With HSE06 hybrid DFT, we obtain for N on Si's site in zinc-blende SiGe [F-43m] (an ordered alloy, charge 0, spin 1/2, about Td symmetry, nucleus: Ge with 1 N at 2.13 Å and 3 Si at 2.44 Å, with the most spin, mean of 4 alike) (remark: the isotropic part lacks core polarization) a ⁷³Ge Fermi contact hyperfine interaction of -37.6 MHz and a uniaxial part (A∥ − A_iso)/2 of the Ge-73 hyperfine tensor of -3.59 MHz.